Computed values

formula; system; method; remark; r(Ge-Ge) [angstrom]; d(Ge–C_ads) [angstrom]
p(2×2) asymmetric-dimer reconstruction of clean Ge(100); "surface Ge atom (bonded to 2 Ge, and to C of the adsorbate; 0.6 Å below the adsorbate-free surface's top heavy atom) beside reacted CH2 (inserted into a surface Ge-Ge bond), coverage 0.78 per nm²"; r2SCAN+rVV10; other products may be lower; 2.44; 1.91